Simulation summary

## Sn2TiS4Te2 [#12]
r2SCAN+D3(BJ) results
electronic density of states near the Fermi level (within about 0.4 eV): 0.194 states/eV per atom
G_VRH: 17.22 GPa
VRH Young's modulus: 42.35 GPa
Hill-averaged Poisson ratio: 0.230

## CdGaNO [#29], (100) slab, 11.6 Å film
HSE results
E_surf: 1.19 J/m^2